{"formula": "Ta7Fe6", "sg": "R-3m", "xc": "r²SCAN, from the optical spectrum", "free-carrier plasma energy [eV]": 2.35}
{"formula": "Ti2PdC", "sg": "No. 194", "xc": "DFT-r2SCAN", "volumetric mass density [g/cm³]": 6.80, "ΔE vs. competing phases [meV atom⁻¹]": 46, "cohesive energy per atom [eV/atom]": 6.03, "electronic DOS g(EF) [per eV per atom]": 0.84}
{"formula": "FeGa2Se4", "sg": "No. 111", "xc": "DFT-r2SCAN", "volumetric mass density [g/cm³]": 5.00, "ΔE vs. competing phases [meV atom⁻¹]": 3, "cohesive energy per atom [eV/atom]": 3.54}
{"formula": "CaLa2Bi2", "sg": "No. 127", "xc": "DFT-r2SCAN", "magnetic moment per atom [Bohr magnetons per atom]": 0.00}